Simulation summary

DFT (r2SCAN) gives interstitial hydrogen close to the interface of SiO2 with the (1-100) face of 4H-SiC (depth of 5.6 Å in amorphous SiO2 from interface 2, 1 O neighbor(s) in charge state +1, 1 O neighbor(s) in charge state -1) (remark: one site in one model; shallow levels aren't counted; includes a wider rearrangement of the stack; its rebonding leaves an atom further out short of a bond; involves a charge that breaks a bond of the interface's own; the H stays a proton, with its electrons on the stack's own atoms; its depth differs with its charge) a thermodynamically stable charge state with E_F at the 4H-SiC valence band maximum of 1 e and a stable defect charge in the n-type limit (E_F = E_CBM) of 4H-SiC of -1 e.